DFT results

cubic Li8Se3O (No. 221) by LAK (remark: doubtful: it includes the strain energy of another functional's geometry) => mixing enthalpy with respect to Fm-3m Li2O and Fm-3m Li2Se 128.8 meV/atom
cubic Li8SeO3 (No. 221) by PET-OMAD-S+D3(BJ) (machine-learned potential) (remark: doubtful: the cell and its end members may not have kept one structure) => mixing enthalpy with respect to Fm-3m Li2O and Fm-3m Li2Se 173.4 meV/atom